Computed values

- bare Co(0001) surface, surface Co atom (bonded to 9 Co, and to O of the adsorbate; 0.1 Å above the adsorbate-free surface's top heavy atom; one of 9 alike) beside reacted O3 (split into 3 × O (on Co)), adsorption density 1.19 nm⁻²: RPBE ΔSCF on r2SCAN+rVV10 geometries (remark: other products may be lower; about the mean of a spin-split line) ΔE$_{B}$(Co 2p3/2) relative to the substrate line 0.03 eV
- CoSi$_{2}$(111) without adsorbates, its outer trilayer consisting of one Co plane between two Si planes, surface Co atom (bonded to 7 Si, and to C of the adsorbate; 0.4 Å below the adsorbate-free surface's top heavy atom) beside reacted CF3COOH (split into OH (on Co and Si) and C2F3O (on Co and Si)), adsorption density 0.91 nm⁻²: RPBE ΔSCF on r2SCAN+rVV10 geometries (remark: its lab check passed, but had no case like this; other products may be lower) ΔE$_{B}$(Co 2p3/2) relative to the substrate line 0.45 eV